DFT results

Q: What does r2SCAN+rVV10 give for a film of Ta3B2(110) on δ-NbN(100)?
A: The work of separation is 3.60 J/m², the shortest distance across is 2.11 Å and the contact potential is 1.75 eV.

Task: estimate the r2SCAN+rVV10 result for TiAl(101) on top of Sr-terminated SrHfO3(101) (remark: this method failed a lab check: a work of adhesion's change between two substrates).
Answer: work of separation 1.28 J/m², work of adhesion (at most twice the metal's surface energy) 1.28 J/m² and contact angle 112 degrees

Q: What does r2SCAN+rVV10 with HSE06 band edges give for YGa2(0001)/Zr3GeO8(001) (remark: this method failed a lab check: a barrier's change between two metals on one substrate)?
A: The electron barrier is 0.784 eV and the hole barrier is 4.93 eV.

Task: estimate the a dielectric-dependent hybrid+SOC result for the interface of β-Al0.75In0.25GaO3 with β-Ga2O3, strained to β-Al0.75In0.25GaO3 (010) (remark: this method failed a lab check: barrier for holes).
Answer: hole barrier from the first layer into the second 0.0204 eV

Q: What does r2SCAN+rVV10 give for a film of TiAlN2(001) [rock salt (100)] on Mg2Sn(111) (remark: this method failed a lab check: work of separation)?
A: The work of separation is 1.01 J/m².

Q: What does r2SCAN+rVV10 give for a film of PtAl(100) on AgInS2(110) (remark: this method failed a lab check: work of separation)?
A: The work of separation is 1.30 J/m².

Q: What does r2SCAN+rVV10 give for a film of Rh(100) on GaSb(100) (remark: this method failed a lab check: work of separation)?
A: The work of separation is 3.70 J/m².

Q: What does r2SCAN+rVV10 give for a film of Ag(111) on KNO3(11-20)?
A: The shortest distance across is 2.68 Å and the interface dipole is 0.789 eV.

Task: estimate the r2SCAN result for Hf3Tl on top of a-SiO2 (remark: a learned potential made the glass).
Answer: effective work function 3.90 eV, work function of the parted electrode 3.90 eV and unrelaxed work of separation 1.39 J/m²

Q: What does r2SCAN+rVV10 give for a film of AlAs(111)B on Bi2Se3(0001), fit 2?
A: The work of separation is 0.269 J/m², the shortest distance across is 3.61 Å and the interface dipole is -0.00221 eV.

Task: estimate the r2SCAN+rVV10 result for 1L WSSe (S side down) on a NbS2 electrode.
Answer: unrelaxed work of separation 0.322 J/m², spacing 3.21 Å, work function of the contact 6.30 eV and change of vacuum level on adding the sheet -1.20 eV

Task: estimate the r2SCAN+rVV10 result for Fm-3m Au(111) on Pmc21 AlInN2(110) [wurtzite (10-10)] (remark: this method failed a lab check: work of separation).
Answer: work of separation 1.60 J/m²

Q: What does r2SCAN+rVV10 with HSE06 band edges give for Fm-3m Co2MnGe(111) on R-3m Bi2Se3(0001) (remark: this method failed a lab check: a barrier's change between two metals on one substrate)?
A: The hole barrier is 1.21 eV.

Q: What does r2SCAN+rVV10 with HSE06 band edges give for Rh(100)/WO3(001) (remark: this method failed a lab check: a barrier's change between two metals on one substrate)?
A: The electron barrier is -0.438 eV and the hole barrier is 2.10 eV.

Task: estimate the r2SCAN+rVV10 result for a film of BaMoO3(100) on LaOBr(001) (remark: this method failed a lab check: work of separation).
Answer: work of separation 0.690 J/m²

Q: What does HSE06 give for Cu2MoO5 (C2/m)?
A: The calculated least direct gap is 3.16 eV.